First-principles data

| Formula | Space group | Theory | Result |
|---|---|---|---|
| ZrReRuAl | F-43m, No. 216 | r2SCAN+rVV10 | E_form -0.32 eV/atom |
| EuSnCl4 | P4/mmm | LDA | absorption length at 30.4 nm (TDDFT) 41.8 nm; absorption length at 58.4 nm (TDDFT) 16.5 nm; reflectivity at 30.4 nm (TDDFT) 0.41 %; reflectivity at 58.4 nm (TDDFT) 2.8 %; attenuation length at λ = 30.4 nm normalized to its value at λ = 58.4 nm 2.5 |
| Ag2BeCl6 | C2, No. 5 | r2SCAN+rVV10 | E_form -0.90 eV/atom |
| CsCl-type PdAl | - | PBEsol | magnetization M 0.00 Bohr magnetons per atom |
| MgPH | C2, No. 5 | r2SCAN | magnetization M 0.00 Bohr magnetons per atom |
| Al2VO4(PO4) | Amm2, No. 38 | r2SCAN, of the electrons alone, at long wavelengths | refraction index 1.832; n_max − n_min 0.064 |
| Cs3AgSi4 | Pmmn | r2SCAN | density ρ 3.60 g cm⁻³; E_compound − E_competing phases -19 meV per atom; cohesive energy per atom 3.09 eV/atom |
| Na2SrHgSb2 | Pmc2_1, No. 26 | r2SCAN | E_form -0.72 eV/atom |
| Ac3Te4 | I-43d | r2SCAN | density ρ 7.90 g cm⁻³; E_compound − E_competing phases 13 meV per atom; cohesive energy per atom 4.67 eV/atom; total DOS at the Fermi energy 0.87 per eV per atom |
| Na4IrGe | I422, No. 97 | r2SCAN | electron-phonon resistivity at room temperature along the direction of highest conductivity 3.50 micro-ohm cm; ρ_max/ρ_min over crystal directions 5.25; phonon-limited resistivity at 77 K from the Ziman formula (r2SCAN) 1.37 micro-ohm cm; r2SCAN relative temperature coefficient of the electron-phonon resistivity, d(ln ρ)/dT, at room temperature 0.356 % per K; Drude relaxation time at room temperature (r2SCAN) 52.4 fs; ħω_p (r²SCAN) 3.50 eV |
| MgGe | P4/mmm, No. 123 | r2SCAN | atomic volume 18.8 A^3/atom |
| AlGeTe | R-3m, No. 166 | r2SCAN+rVV10 | atomic volume 28.1 A^3/atom |
| ScAs | Fm-3m | PET-OMAD | isochoric thermal pressure coefficient γV (ML potential, 300 K) 3.08 MPa/K |
| ordered Sn0.5Ge0.5Te | Cm, No. 8 | r2SCAN+rVV10 | static k value 129.5 |
| ScOBr | Cmcm | r2SCAN+rVV10 | E_form -3.07 eV/atom |
| Cs2Tl2V2O7 | R-3m | r2SCAN | E_form -2.18 eV/atom |